DFT results

Zr3O2, (10-11) film, about 12 Å thick, with Sn for the outermost Zr; r²SCAN; density of states within about 0.2 eV of the Fermi energy: 0.269 states/eV per atom
double perovskite Ca2ScOsO6(010) surface, 8.4 Å thin film; MACE-MPA-0+D3(BJ) (machine-learned potential) (remark: not the ground state); specific surface energy: 1.74 J/m^2
ScAlN2 (P3m1), (11-20) surface, 5.0 Å film; HSE12; E_vac − E_VBM: 5.09 eV
AlBNSb (No. 156); vdW-DF3-opt2; density of states within about 0.4 eV of the Fermi energy: 0.118 states/eV per atom
Nb2Ge (No. 140), substitutional titanium impurity at the niobium site, 1 of 16 replaced; HSE06; energy of substitution: -0.30 eV
CaTaN2 (No. 166); HSE06; computed bandgap energy: 0.00 eV
ordered LaAs0.2P0.6Sb0.2 (No. 8); MACE-MPA-0 (machine-learned potential); V/N: 29.5 Å³ per atom
Ba2TiMnSe6(10-10) surface (No. 164), 6.0 Å thin film; PBEsol+DMFT (remark: not the ground state); largest long-lived d-shell local moment in the paramagnetic state: 2.948 μ_B; maximum short-time (τ = 0) d-shell moment: 3.219 μ_B
ordered BeIn2Si0.5Ge0.5N4 (No. 38); r²SCAN; directionally averaged hole effective mass (harmonic mean): 0.385 m_0; alloy formation enthalpy from the I-42m parent compounds BeIn2SiN4 and BeIn2GeN4: 3.030 meV per atom
TiNi3Zn2 (No. 164); PET-OMat-S (machine-learned potential); formation energy: -0.34 eV atom⁻¹
Ti3TaAl2N2 (No. 156); rSCAN; density of states within about 0.4 eV of the Fermi energy: 0.406 states/eV per atom
BaSr2Ca4 (P3m1), neutral Ba-on-Ca antisite (next to 3 Ba, 6 Ca and 3 Sr), 28-atom cell; HSE06; density of states within about 0.4 eV of the Fermi energy: 1.050 states/eV per atom